First-principles data

formula; space group; system; functional; remark; result
atomic N adsorbed on amorphous HfO2 with 6.7 OH per nm²; -; coverage 0.84 per nm²; ωB97M-V//r2SCAN+rVV10; "not checked against measurements; one small patch, and a learned potential made the glass; a bond of the surface opens"; "energy of adsorption, negative when adsorption is favorable -1.45 eV; energy of adsorption from half an isolated N2 molecule 3.55 eV"
SiMe3(NMe2) adsorbed on bare Si(100), with buckled dimers (p(2×2)); -; associative (non-dissociative) adsorption at 0.85 nm⁻²; r2SCAN+rVV10; -; "adsorbate charge state from Bader charge analysis (net charge, electron gain negative) -0.06 e; adsorption-induced vacuum level shift -1.41 eV"
periclase (MgO); -; point defect C_Mg, q = +2, C relaxed off-site, no electron–phonon scattering, defect density 1e20 cm⁻³; HSE06 (partly with r2SCAN force constants) + T-matrix and Boltzmann transport; "the same calculation in r2SCAN missed its lab check on dopants that give free carriers; the defect's scattering is probably a little low"; "LTC at room temperature with a 20 nm boundary MFP 14.3 W/(m·K); LTC at room temperature with a 100 nm boundary MFP 21.1 W/(m·K); LTC at room temperature with a 1000 nm boundary MFP 28.4 W/(m·K)"
an isolated pair of neutral Mg and Cs atoms; -; lowest electronic state found, classical scattering by the repulsive part of the potential, by centre-of-mass energy; scalar-relativistic CCSD(T); not checked against measurements; "momentum transfer cross-section σ_mt at a collision energy of 100 eV 4.36 Å²; momentum transfer cross-section σ_mt at a collision energy of 300 eV 2.41 Å²; momentum transfer cross-section σ_mt at a collision energy of 1000 eV 1.20 Å²; momentum transfer cross-section σ_mt at a collision energy of 3000 eV 0.558 Å²"
isolated Ru adatom on Ru(0001) with 0.25 ML of Ti substituted into the surface layer; -; -; RPBE; "the same calculation in r2SCAN+rVV10 missed its lab check on metal adatoms; the added element's arrangement is assumed"; energy change on adsorbing an isolated atom on the surface (negative if bound) -5.202 eV
non-crystalline TiO2 with 4.1 surface OH groups per square nanometer; -; MoO2Cl2 adsorbed, supercell area 1.46 nm², p_gas = 10 Pa; transition-state theory on rev-vdW-DF2//r2SCAN+rVV10; "not checked against measurements; one patch of a glass that a learned potential made"; log10 of the fractional coverage of physisorbed or chemisorbed intact molecules in equilibrium with the gas at 250 °C, not counting reactions -5.1
4-atom Pt cluster on TiN(111) capped by 1 ML O occupying the N sites of the following layer; -; -; r2SCAN+rVV10; "an idealized termination; this method missed its lab check; reactions weren't searched for, so a lower one may exist"; ΔE (surface-bond-breaking vs lowest-energy intact configuration) -0.71 eV
vapor-phase elimination of atomic Br from FeBr(CO) to give Fe(CO); -; -; r2SCAN-D4//ωB97X-D3(BJ); "not checked against measurements; a ground state's spin is unsure"; bond strength (BDE, 0 K) 4.31 eV
otherwise adsorbate-free Ge(001)-2×1 at −1.5% in-plane strain; -; "reaction BH2* → BH* + H* (decomposition of an adsorbed fragment; the group's H moves to a surface Ge atom that is three or more bonds from its site, and its B atom bonds to a surface Ge atom that is two bonds from its site) at the two atoms of one dimer (Ge-BH2 and Ge-H), cell cross-section 2.48 nm² parallel to the surface"; RPBE//r2SCAN+rVV10; "r2SCAN+rVV10 missed its lab check on barriers; a state with two lone dangling bonds may have a lower, spin-polarized form; the surface rearranged as it relaxed"; "forward activation energy 1.83 eV; E_a,rev 0.99 eV"
gaseous (SiCl3)2O; -; name: hexachlorodisiloxane; PBE0-D3(BJ)//ωB97X-D3(BJ); -; "vertical ionization energy 11.06 eV; adiabatic ionization energy 10.66 eV"
(100) AgCl; -; reaction Ag* + Cl* + CF3COOH(g) → Ag(CF3COO)* + HCl(g) at a top Ag atom (originally bonded to 4 Cl), simulation cell with a 1.81 nm² cross-section parallel to the surface; ωB97M-V//r2SCAN+rVV10; "not checked against measurements; the whole slab distorted, so it may not be the real surface"; ΔE_uptake of the ligand 0.82 eV
a-In–Ga–Zn–O with cation ratio In:Ga:Zn = 2:2:1; -; "O atom (bonded to 2 In and 1 Ga; 3.66 Å from the defect) at interstitial H (charge -1; as H on metal; nearest metals In at 1.9 Å, In at 2.0 Å, Ga at 2.6 Å, Ga at 3.1 Å and In at 3.1 Å)"; HSE06 on r2SCAN geometries; "such values missed their lab check; a learned potential made the glass; usually not the lowest form at this charge"; ¹⁷O quadrupole coupling C_Q (eQV_zz/h) 4.69 MHz
clean Co(0001) surface versus an a-SiO2 surface with 4.1 OH groups per nm²; -; initial uptake of MoOF4 with no inhibitor, precursor pressure at the surface 10 Pa; transition-state theory on rev-vdW-DF2//r2SCAN+rVV10 (no better than guessing on published processes); "this method missed its lab check on sticking probabilities; first steps on ideal surfaces, not a film's selectivity; one patch of a glass that a learned potential made; the limits are for a further step that takes 1 s or no time; the slab has a lower form; this approach missed its lab check on selectivity; uptake on Co(0001) may be too high"; "lower limit of log10 of the uptake-rate ratio Co(0001)/SiO2 at 250 °C -2.6; lower limit of log10 of the uptake-rate ratio Co(0001)/SiO2 at 400 °C -4.8; lower limit of log10 of the uptake-rate ratio Co(0001)/SiO2 at 550 °C -6.2; upper limit of log10(R_Co(0001)/R_SiO2) for uptake at 250 °C 0.7; upper limit of log10(R_Co(0001)/R_SiO2) for uptake at 400 °C 1.5; upper limit of log10(R_Co(0001)/R_SiO2) for uptake at 550 °C 2.1"
pre-reactive complex for the protonolysis reaction RhCl(CO)2 + HCOOH → Rh(HCOO)(CO)2 + HCl in the gas phase; -; in the singlet electronic state; ωB97X-D3(BJ); -; "entropy relative to the separated reactants at 298 K and 1 bar -177.4 J/(mol K); Hirshfeld charge of the first reactant fragment -0.07 e"
clean Mo(110) single-crystal surface; -; ordered monolayer of the amine C4H11N (R-NH2 → RNH2*, R = butyl), 3.58 molecules per square nanometre, with 1 in the computational cell; rev-vdW-DF2; not checked against measurements; "average reaction energy per adsorbate (uncoated surface and gas as reference, negative = favourable) -1.39 eV; grafting energy per unit area from the vapour onto the ungrafted surface (negative = favourable) -5.0 eV/nm²; work function of the bare surface 4.86 eV"
β-PdCl2; -; -; r2SCAN+rVV10//rev-vdW-DF2; "not checked against measurements; counts from a falsely ferromagnetic state of an element; has imaginary modes"; Δ_fH at T = 298 K, harmonic, referenced to Pd(s) + Cl2(g) at p(Cl2) = 1 bar -0.693 eV atom⁻¹
a-In–Ga–Zn–O with cation ratio In:Ga:Zn = 2:1:1; -; O atom (bonded to 1 In and 2 Zn at 1.87 to 2.05 Å), pristine structure from quench run 6; DFT-r2SCAN; "such values missed their lab check; a learned potential made the glass"; "¹⁷O quadrupole coupling C_Q (eQV_zz/h) 4.88 MHz; EFG asymmetry parameter η 0.50"
gas-phase reaction SiMe3(NiPr2) → SiMe3 + NiPr2; -; -; a collision-limit estimate on r2SCAN-D4//PBE0-D3(BJ); not checked against measurements; "log10 of the upper-bound first-order rate constant (s⁻¹) in the high-pressure limit at 200 °C -17.8; log10 of the upper-bound first-order rate constant (s⁻¹) in the high-pressure limit at 300 °C -11.2; log10 of the upper-bound first-order rate constant (s⁻¹) in the high-pressure limit at 400 °C -6.6"
initially bare Cu(111), after adsorbing 13.7 N per nm²; -; 0.66 nm² cell; r2SCAN+rVV10; a rebuilt layer, which a real surface needn't reach; "mean Bader charge before modification of surface Cu bonded to 2 N of the added atoms 0.00 e; mean Bader charge of surface Cu bonded to 2 added N, after modification 0.47 e; average backbond length to Cu before the modification for surface Cu bound to 2 of the added N (intact backbonds only) 2.513 Å; ⟨d(Cu–Cu)⟩ of the intact back bonds after modification for surface Cu bonded to 2 of the added N atoms 2.628 Å"
amorphous SiO2 with 4.1 OH per nm²; -; "Si atom (in C3H8ClOSi; bonded to O, C and Cl, and to O of the surface) of the adsorbed product of the step O-Si(nPr)Cl2* + H2O → O-Si(nPr)Cl(OH)* + HCl (earlier: Si(nPr)Cl3 binds at O-H and loses Cl as HCl), coverage 0.69 per nm²"; PBEsol ΔSCF on r2SCAN+rVV10 geometries; "its lab check passed, but had no case like this; one small patch, and a learned potential made the glass; the surface is metastable, as it has a lower form; the product may have lower forms"; "Si 2p3/2 core-electron binding energy (CEBE) from the adsorbate-free substrate's vacuum level on a scale anchored to one measured line 107.89 eV; ΔE_B(Si 2p3/2) relative to the substrate line -0.69 eV"
ScAl; Pm-3m; interstitial Sc; DFT-r2SCAN; "not checked against measurements; its lowest form is Sc on Al's site plus Al interstitial; a lower path may exist; uses lower magnetic states in which it wasn't relaxed"; "migration volume -5.6 Å³; effective attempt frequency ν* from the Vineyard formula 140 THz; magnitude of the imaginary frequency at the saddle point 3.0 THz"
Al at the Rh(111)/TiN(111) coincidence interface with N-terminated TiN; -; solute coverage 1 atom per 1.00 nm², 16:13 coincidence cell, 13.9° rotation, TiN strained -0.4% and -0.4%; DFT-r2SCAN; "not checked against measurements; an idealized interface, with no sites tried inside the TiN; the host has moments that may be an artifact"; surface segregation energy E_seg^surf relative to substitution in bulk Rh, solute on the Rh fracture surface (negative if bound) -0.34 eV
gas-phase Ti(CF3)Cl3 fragmentation yielding TiCl3 and CF3; -; -; PBE0-D3(BJ)//ωB97X-D3(BJ); not checked against measurements; bond strength (BDE, 0 K) 1.85 eV
a-In–Ga–Zn–O with cation ratio In:Ga:Zn = 2:3:1; -; "O atom (bonded to 2 Ga and 2 Zn; 3.46 Å from the defect) at an O vacancy holding one H (charge -1; as H on metal; the missing O was bonded to 1 In, 2 Ga and 1 Zn; nearest metals Zn at 1.5 Å, Ga at 1.8 Å, Ga at 2.1 Å, Zn at 2.6 Å and In at 3.6 Å)"; LAK on r2SCAN geometries; "such values missed their lab check; a learned potential made the glass; metals trap two of the electrons, and in HSE06 such forms are almost never as stable as charge +1"; ¹⁷O quadrupole coupling C_Q (eQV_zz/h) -3.14 MHz
tetragonal Pt3I8; P41212; -; optB88-vdW//rev-vdW-DF2; not checked against measurements; "harmonic-phonon reaction free energy for formation from solid Pt and I2 gas (200 °C, 1 bar) -0.178 eV atom⁻¹; harmonic-phonon reaction free energy for formation from solid Pt and I2 gas (300 °C, 1 bar) -0.121 eV atom⁻¹; harmonic-phonon reaction free energy for formation from solid Pt and I2 gas (400 °C, 1 bar) -0.065 eV atom⁻¹"
corundum (Al2O3); -; H_i–O_i center, charge 0, spin 1/2, about C1 symmetry, nucleus: Al with 6 O at 1.82 to 2.04 Å, 2.31 Å from the atom with the most spin; DD-PBE0 on HSE06 geometries; "this charge is never the stable one; the isotropic part lacks core polarization"; "a_iso(²⁷Al) -14.2 MHz; ²⁷Al anisotropic hyperfine constant b (A∥ = a + 2b) 0.70 MHz"
TiO2 in the anatase structure with Ti-site substitution of 1 Ge per 16 f.u.; -; equilibrium P-4m2 lattice, parent anatase cell axes ordered so that a ≤ b; r2SCAN+rVV10; not checked against measurements; "length of lattice vector a 3.766 Å; unit-cell dimension b 3.766 Å; cell length c 9.533 Å; volume per f.u. 33.80 Å³"
SiH3(NMe2) adsorbed on amorphous Si2N2O with 1.7 NH2, 3.4 OH and 3.4 NH per nm²; -; coverage 0.85 per nm², intact; ωB97M-V//r2SCAN+rVV10; "not checked against measurements; one small patch, and a learned potential made the glass; the surface is metastable, as it has a lower form"; energy of adsorption, negative when adsorption is favorable -0.64 eV
hexagonal LaCuSn; P63/mmc; cell and coordinates from the r²SCAN meta-GGA; r2SCAN+SOC; -; mean Fermi velocity v_F 5.12 ×10⁵ m/s
L10 CuAu; P4/mmm; cell and coordinates from the r²SCAN meta-GGA; DFT-HSE06; the lattice has imaginary phonons at 295 K in one or more functionals; "areal ballistic conductance for transport normal to the (001) plane 0.851 ×10¹⁵ S/m²; areal ballistic conductance for transport normal to the (100) plane 0.969 ×10¹⁵ S/m²; areal ballistic conductance for transport normal to the (110) plane 0.916 ×10¹⁵ S/m²; areal ballistic conductance for transport normal to the (101) plane 0.902 ×10¹⁵ S/m²; areal ballistic conductance for transport normal to the (111) plane 0.941 ×10¹⁵ S/m²"
hexagonal Co; P63/mmc; substitutional Ag on the Co site at a prismatic ⟨a⟩ edge dislocation, b = 1/3⟨11-20⟩, line direction [0001], slip plane (1-100), one defect per 8.2 Å of dislocation line; RPBE; the same calculation in r2SCAN missed its lab check in other metals; defect–dislocation binding energy, positive for attraction 1.23 eV
InGaZnO4 (amorphous, low density, 4.75 g/cm³); -; "Ga atom (bonded to 4 O; 3.25 Å from the defect) at an O vacancy holding one H (charge +1; as H on metal; the missing O was bonded to 3 In; nearest metals In at 2.0 Å, In at 2.2 Å, In at 2.3 Å, Ga at 3.2 Å and Zn at 3.6 Å)"; HSE06 on r2SCAN geometries; "such values missed their lab check; a learned potential made the glass"; ⁷¹Ga NMR quadrupolar coupling parameter C_Q 18.6 MHz